DFT results

compound  symmetry  theory  formation enthalpy [eV per atom]
ordered Sb$_2$Se$_{1.5}$Te$_{1.5}$  P-1  MACE-MPA-0+D3(BJ) (machine-learned potential)  -0.20